Simulation summary

compound; symmetry; case; theory; remark; result
monoclinic Cs₂SiS₃; #12; -; hybrid DFT (HSE06); -; calculated band gap 4.1 eV
ScNb31N32; Pm-3m; -; DFT (PBEsol); -; volume 11 Å³ per atom
cubic MgRh₂Ge; #225; (110) surface plane; DFT (r2SCAN); -; "adsorption energy of C by r2SCAN 2.255 eV; adsorption energy of CH3 by r2SCAN 0.61 eV; adsorption energy of C less that of CH3 by r2SCAN 1.65 eV"
Ta3NbSe2; P4mm; (001) surface; vdW-DF-cx; -; surface energy 0.3 J/m²
Ti2V3C4; C2/m; (001) surface; DFT (r2SCAN); -; surface energy 2.4 J/m²
monoclinic digallium triselenide; -; point defect Fᵢ; DFT (r2SCAN); may include the filling of a band; binding energy of one added F atom 1.68 eV
Zr2ZnAs; Amm2; -; DFT (r2SCAN); -; "shear modulus 68 GPa; Young's modulus 174 GPa"
FeSi-type RuSi; P213; -; r2SCAN+rVV10; -; volume 13 Å³ per atom